DFT results

Crystal & Symmetry & Method & ΔE relative to the Pc configuration [meV atom⁻¹] \\
\hline
MgZn3O4 & Cc & r2SCAN & 0.130 \\